r2SCAN+rVV10 gives a sheet of PbAt2 (two layers, parallel, At over a deeper At) an interlayer binding energy E$_{b}$ of the two sheets of 0.206 J/m^2.